Computed values

NiNb3Se6 (P6_322); Meep, on r2SCAN; wire-grid extinction ratio at 365 nm 22.6 dB; wire-grid transmittance at 365 nm 68 %
Y3CBi (Cmmm); Meep, on r2SCAN; wire-grid extinction ratio at 365 nm 29.4 dB; wire-grid transmittance at 365 nm 65 %
Ba2Ru7O18 (P-1); Meep, on r2SCAN with the gap of HSE06; wire-grid extinction ratio at 365 nm 12.6 dB; wire-grid transmittance at 365 nm 64 %
Co2TiSi (Fm-3m); Meep, on r2SCAN; wire-grid extinction ratio at 365 nm 45.1 dB; wire-grid transmittance at 365 nm 62 %
BiMn2O2(PO4) (Pnma); Meep, on r2SCAN+U with the gap of HSE06; wire-grid extinction ratio at 365 nm 0.0 dB; wire-grid transmittance at 365 nm 96 %
Sc3IrSi3 (Pnma); Meep, on r2SCAN; wire-grid extinction ratio at 365 nm 29.0 dB; wire-grid transmittance at 365 nm 65 %
NbCoAs (Pnma); Meep, on r2SCAN; wire-grid extinction ratio at 365 nm 33.3 dB; wire-grid transmittance at 365 nm 65 %
Co2VSi (Fm-3m); Meep, on r2SCAN; wire-grid extinction ratio at 365 nm 39.3 dB; wire-grid transmittance at 365 nm 70 %
Ca2VO3 (P-3m1); Meep, on r2SCAN with the gap of HSE06; wire-grid extinction ratio at 365 nm 1.3 dB; wire-grid transmittance at 365 nm 94 %
Ba4ZnO (Cmcm); Meep, on r2SCAN; wire-grid extinction ratio at 365 nm 5.2 dB; wire-grid transmittance at 365 nm 51 %
Er3TlN (Pm-3m); Meep, on r2SCAN; wire-grid extinction ratio at 365 nm 23.9 dB; wire-grid transmittance at 365 nm 65 %
ScCoSn (Pnma); Meep, on r2SCAN; wire-grid extinction ratio at 365 nm 28.9 dB; wire-grid transmittance at 365 nm 65 %
Y3PdAl3Si2 (P-62m); Meep, on r2SCAN; wire-grid extinction ratio at 365 nm 32.0 dB; wire-grid transmittance at 365 nm 66 %
NdCu4Hg (F-43m); Meep, on r2SCAN; wire-grid extinction ratio at 365 nm 23.2 dB; wire-grid transmittance at 365 nm 66 %
Bi5In2O12 (C2/m); Meep, on r2SCAN; wire-grid extinction ratio at 365 nm 4.9 dB; wire-grid transmittance at 365 nm 85 %
SrPd2Zn9 (I4_1/amd); Meep, on r2SCAN; wire-grid extinction ratio at 365 nm 23.5 dB; wire-grid transmittance at 365 nm 67 %